[HSE06] In2Al2NP3 (P3m1) (remark: without LO-TO splitting): top zone-centre optical mode = 541 1/cm
[PBEsol] tetragonal Al2B3N5 (No. 119), at 2 GPa (remark: without LO-TO splitting): top zone-centre optical mode = 1125 1/cm
[PET-OMat-S (machine-learned potential)] TaMo6 (R-3m) (remark: without LO-TO splitting): top zone-centre optical mode = 222 1/cm
[PET-OMat-S (machine-learned potential)] cubic ordered Al0.25In0.75Se (No. 221) (remark: without LO-TO splitting): top zone-centre optical mode = 136 1/cm